Simulation summary

crystal & case & method & remark & NQCC C_Q for Ga-71 [MHz] \\
\hline
InGaZnO4 in the amorphous state & Ga atom (bonded to 4 O; 3.39 Å from the defect) at an O vacancy (charge +2; the missing O was bonded to 2 In and 1 Ga; nearest metals In at 2.3 Å, In at 2.5 Å, Ga at 3.0 Å, In at 3.2 Å and Ga at 3.4 Å) & HSE06 on r2SCAN geometries & such values missed their lab check; a learned potential made the glass & -18.2 \\